Computed values

EAM (force field) predicts that Pd2Co3Fe (P3m1) has an elastic stiffness coefficient c44 of 46.64 GPa, a Poisson's ratio (Voigt–Reuss–Hill average) of 0.359, a polycrystalline longitudinal elastic wave velocity vl of 4.909 km/s, a transverse wave speed cT in a polycrystalline solid of 2.303 km/s and a θD from the mean sound velocity of 331.9 K.